According to HSE06@PBE, trigonal ordered In$_{0.25}$Ga$_{0.75}$Se$_{0.75}$S$_{0.25}$ (P3m1) (4.5 GPa) has a calculated smallest direct gap of 1.464 eV.
At the WC level, A-type La$_{2}$O$_{3}$ shows a calculated smallest direct gap of 3.864 eV. When La2O3 (C-form, Ia-3) is measured, the optical gap is 5.6 eV (film, onset of strong absorption, UV absorption edge).
At the LDA level, half-Heusler FeSbV shows a calculated smallest direct gap of 0.912 eV.
According to r2SCAN, cubic ordered Ba$_{0.5}$Sr$_{0.5}$HfO$_{3}$ (Fm$\bar{3}$m) (under biaxial strain of +1% in the (111) plane, other dimensions fixed) has a calculated smallest direct gap of 4.044 eV.